Simulation summary

With DFT-r2SCAN, we obtain for an O atom (bonded to 2 In, 1 Ga and 1 Zn; 2.53 Å from the defect) at an O vacancy holding two H (charge 0; as two H on metals; the missing O was bonded to 2 In and 2 Ga; nearest metals Ga at 1.8 Å, In at 2.1 Å, Ga at 2.4 Å, In at 2.5 Å and In at 3.6 Å) in non-crystalline InGaZnO4 formed by cooling at 270 kelvin per picosecond (remark: not checked against measurements; a learned potential made the glass; with the core hole its sign may differ) an initial-state O 1s core-level shift (CLS) from the mean O binding energy in the defect-free film of 0.41 eV and an initial-state O 1s core-level binding energy shift relative to the same atom in the defect-free structure of 0.34 eV.